First-principles data

1. AlFeRu2 (P4/mmm), Hg_Al, 1 in 8: BEEF-vdW DOS near E_F (about ±0.4 eV) 0.785 states/eV per atom, spin polarization near the Fermi level 1.93 %, total magnetic moment per cell 23.69 Bohr magnetons, maximum local spin moment 2.578 Bohr magnetons
2. In5P3S3 (Pmm2): r2SCAN m_e* 0.15 m_e
3. Bi2Ti6As (P31m): PBEsol DOS near E_F (about ±0.4 eV) 0.956 states/eV per atom
4. VSb2Se4 (C2/m), Va_Sb[0] (site 1 of 2), 28-atom cell: r2SCAN+rVV10 total magnetic moment per cell 9 Bohr magnetons, maximum local spin moment 2.469 Bohr magnetons
5. Ni3CaSb2 (C2/m): PET-OMat-S (machine-learned potential) G_Hill 24.02 GPa, modulus of elasticity (Hill average) 64.99 GPa, VRH Poisson's ratio 0.353, longitudinal wave velocity of the polycrystalline aggregate 3.962 km s⁻¹, transverse elastic wave velocity in the polycrystal 1.890 km s⁻¹, θ_D from the mean sound velocity 237.5 K
6. Y3PAs2 (Immm): r2SCAN-L DOS near E_F (about ±0.4 eV) 0.093 states/eV per atom
7. Zn2PdTa (P4/mmm), V_Pd[0], 32-atom cell, from the pure elements: r2SCAN formation energy 1.4 eV
8. copper(I) hexafluoroantimonate (Fm-3m), Cu_i[0], 32-atom cell, from the pure elements: SevenNet-l3i5 (machine-learned potential) formation energy 1.6 eV
9. Al2O3 (Pbcn), In substituting for Al, 1 in 16: HISS (remark: doubtful: the cell isn't fully relaxed) theoretical largest energy gap near the Fermi level 8.121 eV, theoretical HOMO-LUMO energy gap ΔE_HL 8.121 eV; vs measured: undoped Al2O3 (phase not stated): band gap = 8.8 eV (direct)
10. Al2SiS (I-42d), (110) surface, 7.8 Å film: HSE06 surface energy γ 0.8 J/m2
11. Ti2CF2 MXene, atomically thin sheet, 2 layers: r2SCAN+D3(BJ) average nearest-neighbour interatomic distance 2.108 angstrom, out-of-plane distance between the outermost atoms 11.69 angstrom, mean layer spacing 6.946 angstrom
12. cadmium diarsenide (Pna21), V_As[0] (site 1 of 2), 24-atom cell: HSE06 theoretical largest energy gap near the Fermi level 0.753 eV, theoretical HOMO-LUMO energy gap ΔE_HL 0.000 eV; vs measured: undoped CdAs2 (tetragonal, I4122): band gap = 1.0 eV
13. IrCo2AlY2 (C2/m): MACE-MPA-0 (machine-learned potential) compression modulus 119 GPa
14. Cd2MgSTe2 (Cm), (010) surface, 6.6 Å film: PBEsol+D3(BJ) (remark: doubtful: it includes the strain energy of another functional's geometry) surface energy γ 0.6 J/m2
15. GaIn2P2As (P-3m1), V_In[0], 24-atom cell: mBEEF DOS near E_F (about ±0.4 eV) 0.431 states/eV per atom
16. zinc-blende HgSe (F-43m), Ir substituting for Hg, 1 in 16: SevenNet-0 (machine-learned potential) energy of substitution 0.7 eV